crystal & symmetry & functional & result \\
\hline
Gd3NiPdAgIn3 & No. 174 & DFT (r2SCAN) & magnetisation 1.32 T; spin polarisation at Fermi level -20 % \\
NaScPuBr6 & No. 163 & r²SCAN+U & magnetisation 0.24 T \\